Calculated properties

According to revPBE, TiMoN2 (space group P-3m1) (remark: doubtful) has a D(E) averaged from about 0.2 eV below to about 0.2 eV above EF of 0.269 states/eV per atom and an average Fermi velocity of 3.489 10⁵ m/s.
At the PBE level, the (010) surface of PdNiGe2 (space group P21/m) (5.3 Å film) shows a D(E) averaged from about 0.2 eV below to about 0.2 eV above EF of 0.441 states/eV per atom.
According to PW91, a (110) surface slab of intermetallic Sc2PtZn (about 9 Å thick, with Ta for the outermost Sc) has a D(E) averaged from about 0.2 eV below to about 0.2 eV above EF of 0.819 states/eV per atom.
At the PBE+SOC level, face-centered cubic Pd shows a D(E) averaged from about 0.2 eV below to about 0.2 eV above EF of 2.103 states/eV per atom and an average Fermi velocity of 2.812 10⁵ m/s.